crystal, symmetry, system, theory, remark, result, expt.
AlSb, -, under biaxial strain of -3% in the (001) plane, PBE, -, "hole mass (harmonic mean over directions) 0.174 m_e; energy relative to the unstrained cell 14.45 meV/atom; mean in-plane stress, positive in tension -2.639 GPa", unstrained AlSb (F-43m): hole mass 0.4 m_e (mean value)
AlIn₂N₆Sc₃, #157, using the Ga₃AlIn₂N₆ cell parameters, PBEsol, doubtful, hole mass (harmonic mean over directions) 1.613 m_e, -
AlCl₆Cs₂Na, #225, -, PBE+D3(BJ), doubtful, hole mass (harmonic mean over directions) 1.702 m_e, -
GeO₄Si, #3, -, PBE, doubtful, hole mass (harmonic mean over directions) 5.186 m_e, -
HfTi3O8, Pm, -, PBEsol, doubtful, hole mass (harmonic mean over directions) 4.870 m_e, -
BiLiO₃, #167, -, PBE, doubtful, hole mass (harmonic mean over directions) 2.927 m_e, -
Ba₂CaO₆W, #87, under biaxial strain of +2.4% in the (110) plane, PBE, doubtful, hole mass (harmonic mean over directions) 7.001 m_e, -
GeSe₄Sn, -, "sheet, +1.6% equibiaxial in-plane strain", LDA, -, hole mass (harmonic mean over directions) 0.380 m_e, -
PbGe3Si2N8, Pm, -, PBE, doubtful, hole mass (harmonic mean over directions) 2.515 m_e, -
Al₃As₅In₂, #160, under biaxial strain of +3% in the (0001) plane, PBE, -, hole mass (harmonic mean over directions) 0.143 m_e, -
Se₂Sn, #72, -, PBE+D3(BJ), -, hole mass (harmonic mean over directions) 0.472 m_e, -
Ba₂LaNbO₆, #12, -, RPBE, doubtful, hole mass (harmonic mean over directions) 1.579 m_e, -
Mo₄SSeTe₆, #6, -, PBE+D3(BJ), -, hole mass (harmonic mean over directions) 1.345 m_e, -
InAsO4, P3121, -, r2SCAN, doubtful, hole mass (harmonic mean over directions) 5.980 m_e, -
Hf₂KLaSe₆, #123, -, r2SCAN, -, hole mass (harmonic mean over directions) 0.537 m_e; elastic constant C11 126.5 GPa; elastic constant C12 30.29 GPa; elastic constant C13 39.27 GPa; elastic constant C33 144.8 GPa, -
HfO₈Ti₂Zr, #12, -, r2SCAN, doubtful, hole mass (harmonic mean over directions) 0.909 m_e, -
Bi₄O₄SeTe, #12, -, r2SCAN, -, hole mass (harmonic mean over directions) 0.392 m_e, -
InN₈Sc₇, #12, "(010) biaxial strain, ε∥ = +1%, ε⊥ = 0", PBEsol, -, hole mass (harmonic mean over directions) 0.364 m_e, -
AlBiO₃, #160, under biaxial strain of -3% in the (0001) plane, PBE, -, "hole mass (harmonic mean over directions) 1.424 m_e; energy relative to the unstrained cell 25.40 meV/atom; mean in-plane stress, positive in tension -12.06 GPa", -
Bi₂Te₃, -, sheet, revPBE, doubtful, hole mass (harmonic mean over directions) 0.538 m_e, -
tetragonal perovskite O₃SrZr, -, -3% axial strain in the [110] direction, r2SCAN, doubtful, hole mass (harmonic mean over directions) 0.784 m_e, -
AlGa₄P₅, #44, under biaxial strain of -3.6% in the (001) plane, PBE, -, "hole mass (harmonic mean over directions) 0.237 m_e; energy relative to the unstrained cell 24.55 meV/atom; mean in-plane stress, positive in tension -5.377 GPa", -
Ce₃O₈Zr, #15, under biaxial strain of +3.6% in the (010) plane, PBEsol, doubtful, hole mass (harmonic mean over directions) 4.247 m_e, -
NiO₆V₂, -, sheet, PBEsol, -, hole mass (harmonic mean over directions) 2.685 m_e; largest spin moment on one atom 1.449 μB, -
ClIn₂P, #31, -, PBE, -, hole mass (harmonic mean over directions) 0.499 m_e, -
Li₄O₅Te, #2, "(010) biaxial strain, ε∥ = -4.5%, ε⊥ = 0", PW91, -, hole mass (harmonic mean over directions) 2.151 m_e, -
Ge₂HfO₈Si, #156, -, AM05, -, hole mass (harmonic mean over directions) 1.893 m_e, -
LuAlO3, R3c, +1.6% biaxial strain in the (0001) plane, LAK, -, "hole mass (harmonic mean over directions) 0.918 m_e; mean in-plane stress, positive in tension 7.892 GPa", -
In₃N₅Y₂, #71, -, WC, doubtful: the gap is so narrow that the bands may be inverted, hole mass (harmonic mean over directions) 0.480 m_e, -
AlSiGeNbO8, I-4m2, -, PBE, -, hole mass (harmonic mean over directions) 2.250 m_e, -
HfO₆Sr₂Ti, #38, "(001) biaxial strain, ε∥ = +1.5%, ε⊥ = 0", PBE, doubtful, hole mass (harmonic mean over directions) 1.396 m_e, -
BaO₆SrZr₂, #123, under biaxial strain of -0.75% in the (001) plane, PBEsol, doubtful, hole mass (harmonic mean over directions) 1.224 m_e, -